Calculated properties

gaseous Ga2(C2H7N2)2(Me)4 (C2H7N2 has SMILES CN(C)[NH-]), from the crystal with space group P-1, 1 formula unit per primitive cell | rev-vdW-DF2 | permanent electric dipole moment (μ): 0.00 D | lowest normal-mode frequency (harmonic): 16 cm-1 | average Ga-C bond distance: 1.975 Å | average Ga-N bond distance: 2.050 Å
gaseous GeCl2(NMe3) | PBE0-D3(BJ) | magnitude of the dipole moment: 6.06 D | HOMO level: -6.92 eV | computed HOMO/LUMO gap, ΔEH-L: 6.34 eV | zero-point vibrational energy: 330.8 kJ mol⁻¹ | molar entropy under standard conditions of pressure, 298 K: 418 J/(mol K) | harmonic wavenumber of the strongest infrared band: 3037 cm-1
gaseous GaMe(tBu), name: (tert-butyl)(methyl)gallium | ωB97M-V without VV10//ωB97X-D3(BJ) | net dipole moment: 0.46 D
gaseous Ru(C5H4Me)2, from the crystal with space group P21/c, 4 formula units per primitive cell, hypothetical packing copied from the Fe analogue | rev-vdW-DF2 | permanent electric dipole moment (μ): 0.55 D | lowest normal-mode frequency (harmonic): 31 cm-1 | average Ru-C bond distance: 2.184 Å
gaseous SbCl3(PMe3) | PBE0-D3(BJ) | magnitude of the dipole moment: 5.50 D | HOMO level: -7.11 eV | computed HOMO/LUMO gap, ΔEH-L: 5.67 eV | zero-point vibrational energy: 309.8 kJ mol⁻¹ | molar entropy under standard conditions of pressure, 298 K: 489 J/(mol K) | harmonic wavenumber of the strongest infrared band: 269 cm-1
an isolated pair of neutral P and Pd atoms, lowest electronic state found, positive if the Pd end is positive | scalar-relativistic r2SCAN | dipole moment at a separation of 0.25 Å: -0.80 D | dipole moment at a separation of 0.3 Å: -1.63 D | dipole moment at a separation of 0.35 Å: -1.62 D | dipole moment at a separation of 0.4 Å: -1.72 D | dipole moment at a separation of 0.45 Å: 0.19 D | dipole moment at a separation of 0.5 Å: 0.86 D
gaseous PdOBr, name: bromooxopalladium | ωB97M-V without VV10//ωB97X-D3(BJ) | net dipole moment: 1.78 D
gaseous GeF3Br, name: bromotrifluorogermane | ωB97M-V without VV10//ωB97X-D3(BJ) | net dipole moment: 1.83 D
isolated neutral Sc–Nb atom pair, lowest electronic state found, positive if the Nb end is positive | scalar-relativistic r2SCAN | dipole moment at a separation of 2 Å: -1.85 D
gaseous Te(OSiMe3)2 | PBE0-D3(BJ) | magnitude of the dipole moment: 0.13 D | HOMO level: -5.75 eV | computed HOMO/LUMO gap, ΔEH-L: 4.34 eV | zero-point vibrational energy: 604.3 kJ mol⁻¹ | molar entropy under standard conditions of pressure, 298 K: 594 J/(mol K) | harmonic wavenumber of the strongest infrared band: 870 cm-1
gaseous SiCl3(OMe), name: trichloro(methoxy)silane | ωB97M-V without VV10//ωB97X-D3(BJ) | net dipole moment: 1.89 D
isolated neutral Ru–Pd atom pair, lowest electronic state found, positive if the Pd end is positive | scalar-relativistic r2SCAN | dipole moment at a separation of 0.8 Å: -2.02 D | dipole moment at a separation of 0.9 Å: -2.21 D | dipole moment at a separation of 1 Å: -2.33 D | dipole moment at a separation of 1.1 Å: -0.84 D | dipole moment at a separation of 1.2 Å: -1.03 D | dipole moment at a separation of 1.3 Å: -0.92 D
gaseous SnMeBr2, name: dibromo(methyl)tin | ωB97M-V without VV10//ωB97X-D3(BJ) | net dipole moment: 3.12 D
gaseous [ZnCl(OMe)]2 | PBE0-D3(BJ) | magnitude of the dipole moment: 0.02 D | HOMO level: -8.29 eV | computed HOMO/LUMO gap, ΔEH-L: 6.87 eV | zero-point vibrational energy: 228.8 kJ mol⁻¹ | molar entropy under standard conditions of pressure, 298 K: 488 J/(mol K) | harmonic wavenumber of the strongest infrared band: 1113 cm-1
gaseous AlH2(iPr-amd), iPr-amd: N,N'-diisopropylacetamidinate | ωB97X-D3(BJ) | net dipole moment: 4.57 D
gaseous Fe(O2CH)2, name: bis(formato)iron | ωB97M-V without VV10//ωB97X-D3(BJ) | net dipole moment: 0.01 D
gaseous IrH(CO)4 | ωB97X-D3(BJ) | net dipole moment: 0.79 D
gaseous Mo2O2Cl8, from the crystal with space group P-1, 1 formula unit per primitive cell | rev-vdW-DF2 | permanent electric dipole moment (μ): 0.00 D | lowest normal-mode frequency (harmonic): 50 cm-1 | average Mo-O bond distance: 1.668 Å | average Mo-Cl bond distance: 2.449 Å
isolated neutral Ge–Pb atom pair, lowest electronic state found, positive if the Pb end is positive | scalar-relativistic r2SCAN | dipole moment at a separation of 0.8 Å: -1.04 D | dipole moment at a separation of 0.9 Å: -1.24 D | dipole moment at a separation of 1 Å: -0.35 D | dipole moment at a separation of 1.1 Å: 0.16 D | dipole moment at a separation of 1.2 Å: 0.43 D | dipole moment at a separation of 1.3 Å: 0.58 D
isolated neutral Ar–Sb atom pair, lowest electronic state found, positive if the Sb end is positive | scalar-relativistic r2SCAN | dipole moment at a separation of 2 Å: -3.53 D | dipole moment at a separation of 2.2 Å: -2.93 D | dipole moment at a separation of 2.4 Å: -2.36 D | dipole moment at a separation of 2.6 Å: -1.75 D | dipole moment at a separation of 2.8 Å: -1.25 D | dipole moment at a separation of 3 Å: -0.87 D
gaseous B3N3H6 (SMILES B1NBNBN1), from the crystal with space group P43212, 4 formula units per primitive cell | rev-vdW-DF2 | permanent electric dipole moment (μ): 0.00 D | lowest normal-mode frequency (harmonic): 280 cm-1 | average B-N bond distance: 1.432 Å
gaseous Hf(SiHCl2)F3 | ωB97X-D3(BJ) | net dipole moment: 1.76 D
gaseous YCp3(NH2Me) | PBE0-D3(BJ) | magnitude of the dipole moment: 3.97 D | HOMO level: -5.34 eV | computed HOMO/LUMO gap, ΔEH-L: 4.75 eV | zero-point vibrational energy: 838.0 kJ mol⁻¹ | molar entropy under standard conditions of pressure, 298 K: 572 J/(mol K) | harmonic wavenumber of the strongest infrared band: 790 cm-1
gaseous Cu(thd), name: (2,2,6,6-tetramethyl-3,5-heptanedionato)copper | ωB97M-V without VV10//ωB97X-D3(BJ) | net dipole moment: 0.27 D
gaseous SnH3(SH) | PBE0-D3(BJ) | magnitude of the dipole moment: 1.50 D | HOMO level: -7.29 eV | computed HOMO/LUMO gap, ΔEH-L: 6.51 eV | zero-point vibrational energy: 76.3 kJ mol⁻¹ | molar entropy under standard conditions of pressure, 298 K: 301 J/(mol K) | harmonic wavenumber of the strongest infrared band: 1945 cm-1
gaseous Ti(NH2)4 | PBE0-D3(BJ) | magnitude of the dipole moment: 0.01 D | HOMO level: -6.88 eV | computed HOMO/LUMO gap, ΔEH-L: 6.18 eV | zero-point vibrational energy: 259.7 kJ mol⁻¹ | molar entropy under standard conditions of pressure, 298 K: 388 J/(mol K) | harmonic wavenumber of the strongest infrared band: 721 cm-1
gaseous Si(NMe2)2(OEt), name: bis(dimethylamido)(ethoxo)silicon | ωB97M-V without VV10//ωB97X-D3(BJ) | net dipole moment: 0.91 D
gaseous SnF4(NH2Me) | PBE0-D3(BJ) | magnitude of the dipole moment: 7.01 D | HOMO level: -10.08 eV | computed HOMO/LUMO gap, ΔEH-L: 8.10 eV | zero-point vibrational energy: 200.6 kJ mol⁻¹ | molar entropy under standard conditions of pressure, 298 K: 416 J/(mol K) | harmonic wavenumber of the strongest infrared band: 634 cm-1
gaseous ZnH(SH) | PBE0-D3(BJ) | magnitude of the dipole moment: 1.18 D | HOMO level: -7.35 eV | computed HOMO/LUMO gap, ΔEH-L: 6.53 eV | zero-point vibrational energy: 39.6 kJ mol⁻¹ | molar entropy under standard conditions of pressure, 298 K: 268 J/(mol K) | harmonic wavenumber of the strongest infrared band: 1990 cm-1
isolated neutral Cr–Lu atom pair, lowest electronic state found, positive if the Lu end is positive | scalar-relativistic r2SCAN | dipole moment at a separation of 0.7 Å: -1.92 D | dipole moment at a separation of 0.8 Å: -1.35 D | dipole moment at a separation of 0.9 Å: -0.84 D | dipole moment at a separation of 1 Å: -0.66 D | dipole moment at a separation of 1.1 Å: -0.47 D | dipole moment at a separation of 1.2 Å: -0.52 D
gaseous Zr(NHSiH2NHSiH2N(CH3)2)(N(CH3)2)3 | ωB97X-D3(BJ) | net dipole moment: 2.69 D
gaseous ZnClBr | PBE0-D3(BJ) | magnitude of the dipole moment: 0.35 D | HOMO level: -8.74 eV | computed HOMO/LUMO gap, ΔEH-L: 6.99 eV | zero-point vibrational energy: 5.7 kJ mol⁻¹ | molar entropy under standard conditions of pressure, 298 K: 290 J/(mol K) | harmonic wavenumber of the strongest infrared band: 480 cm-1